Computed values

Formula, Symmetry, System, Theory, Remark, Result
CH₃PbNO, "Pnma, no. 62", -, SCAN+rVV10, -, theoretical smallest valence-to-conduction band gap at the same k-point 3.638 eV
Ge₃Si₄Sn, "Amm2, no. 38", at 1 gigapascals, HSE06, -, theoretical smallest valence-to-conduction band gap at the same k-point 0.749 eV
HfSn2SSe5, P3m1, -, GW (G0W0 from PBE), -, theoretical smallest valence-to-conduction band gap at the same k-point 1.578 eV
Pb₇S₆Se₂Sn, "C2/m, no. 12", (100)-plane biaxial strain: -1%, r2SCAN, -, theoretical smallest valence-to-conduction band gap at the same k-point 0.462 eV
BiO₈SbSrZr, "Cm, no. 8", -, DD-RSH-CAM, -, theoretical smallest valence-to-conduction band gap at the same k-point 3.253 eV
B₂BaF₂O₃, "P31m, no. 157", -, LDA (VWN), -, theoretical smallest valence-to-conduction band gap at the same k-point 7.257 eV
C₂₆H₁₈N₄Ni, "Cmc2₁, no. 36", at 1 gigapascals, revPBE0, "doubtful: the k-mesh, or the interpolation on it, may be too coarse", theoretical smallest valence-to-conduction band gap at the same k-point 2.700 eV
GePb₃Se₄, "I4/mmm, no. 139", lattice parameters set to Pb₃SnSe₄ values, evGW@r²SCAN, -, theoretical smallest valence-to-conduction band gap at the same k-point 0.674 eV; median optical transition energy 2.777 eV